When NbPd3Ge2 (P63/mmc) is calculated with MACE-MPA-0 (machine-learned potential) (remark: without LO-TO splitting), the ω_max(Γ) is 217 1/cm.
We ran AM05 on In3Al3P4As2 (P3m1) (+3% biaxial strain in the (0001) plane, other dimensions held) and found that its mh* (harmonic average over directions) is 0.203 m0.
When TiFe2AlO6 (P4/mmm) is calculated with HSEsol (remark: doubtful: the cells may be in different spin or electronic states, so their differences needn't come from the stated change), the maximum local spin moment is 2.709 Bohr magnetons.
When Si3TeO8 (C2) is calculated with DFT (PBEsol), the ρ is 3.375 g/cm³, the average nearest-neighbour interatomic distance is 1.647 Å, the lattice parameter along the a axis is 7.681 Å, the cell parameter along the b axis is 5.977 Å, the lattice parameter c is 7.361 Å and the β (conventional cell) is 98.28 degrees.
We ran HSEsol+SOC on NiAs-type AlAs (P63/mmc) (+2% uniaxial strain along [0001]) and found that its N(E) within ~0.2 eV of EF is 0.167 states/eV per atom, its average vF is 6.569 10⁵ m/s and its tension-positive uniaxial stress is 2.853 GPa.
We ran HSE06 hybrid DFT on Ca2MnBiO6 (C2/m) (-1.6% uniaxial strain along [010]) and found that its maximum local spin moment is 3.159 Bohr magnetons.
When Ni5Cu2Au2 (Immm) (+2% biaxial strain in the (001) plane, other dimensions held) is calculated with DFT (PBEsol), the N(E) within ~0.2 eV of EF is 1.422 states/eV per atom, the spin polarization P close to the Fermi level is -62.96 %, the maximum local spin moment is 0.380 Bohr magnetons and the mean in-plane stress σ∥ (positive = tensile) is 7.965 GPa.
When C6H4BrNO3 (P21/c) is calculated with optPBE-vdW, the calculated VBM–CBM gap is 1.68 eV.
When Cu4Al4Se7S (Imm2) is calculated with AK13, the mh* (harmonic average over directions) is 0.727 m0.
We ran r2SCAN meta-GGA on Cs2TiF2I4 (C2/m) (on the lattice of Cs2TiF2Br4) and found that its R(589 nm) is 11.67 %, its refractive index at 589 nm is 2.021, its imaginary refractive index (589 nm) is 0.161, its refractive index at 193 nm is 2.532 and its imaginary refractive index (193 nm) is 0.729.
We ran r2SCAN meta-GGA on LaNiAl (C2/m) and found that its atomic volume is 20.9 Å³/atom.
We ran MN12-SX on magnesium hexafluorogermanate (MgGeF6) (P-31c) and found that its calculated VBM–CBM gap is 8.53 eV.
We ran PBEsol+SOC on Cs3RbRhO4 (Cm) and found that its maximum local spin moment is 1.518 Bohr magnetons and its maximum absolute local orbital moment is 0.091 Bohr magnetons.
We ran HSE06 hybrid DFT on Nb10Cr (C2/m) and found that its calculated VBM–CBM gap is 0.00 eV.
We ran r2SCAN meta-GGA on LiGa3 (Pm-3m) and found that its N(E) within ~0.4 eV of EF is 0.279 states/eV per atom and its highest Gamma-point phonon wavenumber of the calculated cell is 317.5 1/cm.
We ran vdW-DF2 on HfSeHBr (R3m) and found that its K0 is 36 GPa.
We ran MACE-MPA-0 (machine-learned potential) on BeCu2GeSe4 (Ama2) and found that its atomic volume is 21.0 Å³/atom.
When Sr2Mg2ZnAu3In4 (Cm) is calculated with r2SCAN meta-GGA, the atomic volume is 24.2 Å³/atom.
When C11H7N (P21) (at 6 GPa) is calculated with HSE06+D3, the calculated VBM–CBM gap is 3.00 eV.
We ran r²SCAN+SOC on BaZnSb2 (P4/nmm) and found that its atomic volume is 30.4 Å³/atom.
We ran r2SCAN meta-GGA on sulfur (S) (C2/c) and found that its mh* (harmonic average over directions) is 0.615 m0.
When Cr2MoSe4Te2 (P3m1) (at 3 GPa) is calculated with BEEF-vdW (remark: not the ground state; doubtful), the atomic volume is 21.1 Å³/atom.
When copper germanium sulfide (Cu2GeS3) (Imm2) (at 10 GPa) is calculated with DFT-LDA, the N(E) within ~0.2 eV of EF is 0.052 states/eV per atom.
When CaCu2O3 (Pmmn) (-1.5% uniaxial strain along [100]) is calculated with PBEsol+DMFT, the calculated VBM–CBM gap is 1.63 eV.